1. hcp cadmium(0001) slab (space group P6<sub>3</sub>/mmc), film thickness 13.2 Å: PW91 (remark: doubtful: it includes the strain energy of another functional's geometry) surface energy 0.12 J/m2 [experimental value: Cd (phase not stated): mean surface energy = 0.67 J/m² (573 K)]
2. dihafnium sulfide (Hf<sub>2</sub>S) (space group P6<sub>3</sub>/mmc): vdW-DF-cx calculated band gap 0.00 eV
3. FePd<sub>3</sub> (space group Pmmm): DFT-LDA calculated band gap 0.00 eV [experimental value: FePd3 (Pm-3m): band gap = 0 eV (a metal, no gap)]
4. NbSi<sub>4</sub>Ti(010) slab (space group Amm2), film thickness 5.3 Å: GGA-PBEsol surface energy 2.20 J/m2
5. MgPb(110) slab (space group P4/mmm), film thickness 7.8 Å: GGA-PBEsol density of states within about 0.2 eV of the Fermi level 0.581 states/eV per atom
6. Bi<sub>4</sub>S<sub>6</sub>Sb<sub>4</sub>Se<sub>5</sub>Te (space group Pm): PBE+D3(BJ) formation energy -0.32 eV/atom
7. Al3InGa2P2Sb4 (space group C2): r²SCAN density 4.556 g/cm³, mean distance to the nearest neighbour 2.547 Å, lattice constant a 5.995 Å, lattice constant b 17.93 Å, lattice constant c 5.995 Å, β of the conventional cell 90.24 °
8. Ba<sub>2</sub>CaO<sub>12</sub>SrZr<sub>4</sub> (space group I4/mmm): GGA-PBEsol electron effective mass 0.48 m_e
9. MoP<sub>2</sub>Zr(010) slab (space group Imm2), film thickness 6.8 Å: GGA-PBEsol surface energy 2.12 J/m2
10. CoCu2, (0001) film, about 13 Å thick ({111} on the underlying cubic axes), with Au for the outermost Cu: DFT-LDA work function 4.97 eV
11. PtAl (space group P4/mmm), (101) surface, 12.8 Å film: GGA-PBE mean distance to the nearest neighbour 2.612 Å, distance between the film's outermost nuclei 10.78 Å, shortest distance between two atoms 2.532 Å
12. H<sub>6</sub>Na<sub>2</sub>O<sub>6</sub>Sn (space group R-3), 2D sheet, thickness 1 layer: DFT-LDA (remark: doubtful: it includes the strain energy of another functional's geometry) cleavage energy 0.53 J/m2
13. β-gallium selenide, 2D sheet, 2L: revPBE+D3 electron affinity 3.59 eV [experimental value: GaSe (phase not stated): electron affinity = 3.35 eV]
14. Al<sub>2</sub>AsIn<sub>2</sub>P<sub>3</sub> (space group Cm): GGA-PBEsol volume 23.3 Å³/atom
15. Au<sub>2</sub>Sr(11-20) slab (space group P6/mmm), film thickness 12.0 Å: WC work function 3.40 eV
16. PdPtTe<sub>2</sub>(001) slab (space group C2/m), film thickness 20.3 Å: GGA-PBEsol density of states within about 0.2 eV of the Fermi level 0.548 states/eV per atom